DFT results

Within HSE06 on r2SCAN geometries, a Ga atom (bonded to 5 O at 1.84 to 2.27 Å) in reduced-density amorphous InGaZnO4 (ρ = 5.53 g cm⁻³) (no defects, quench #1) (remark: such values missed their lab check; a learned potential made the glass) is found to have a NQCC C_Q for Ga-71 of -21.6 MHz.